Calculations on NaInS$_2$ in P$\bar{3}$m1 with DFT (LDA) yield an effective mass of electrons of 0.17 mₑ.

Calculations on Pb$_3$GeS$_3$Se in R3m with HLE17 yield an effective mass of electrons of 0.23 mₑ.

Calculations on potassium calcium triiodide in R$\bar{3}$ with DFT-r2SCAN yield an effective mass of electrons of 0.33 mₑ.

With mBJ, we obtain for TiSn$_3$S$_5$Se$_3$ in R3m an effective mass of electrons of 0.61 mₑ.